Computed values

crystal  space group  observed  functional  result
Ta2VCo3  R-3m  -  DFT (PBE)  mean atomic volume 13.2 Å3/atom
RuPS  P21/c  -  r2SCAN+rVV10  mean atomic volume 15.1 Å3/atom
Na2Li3AuS3  Aem2  -  r2SCAN meta-GGA  net magnetic moment μ 0.00 μB/atom
GdCl3  P63/m  density 4.52 g/cm³ (hexagonal, 273 K)  r2SCAN meta-GGA  ρ 4.46 g/cm3; crystal binding energy relative to isolated atoms 4.58 eV per atom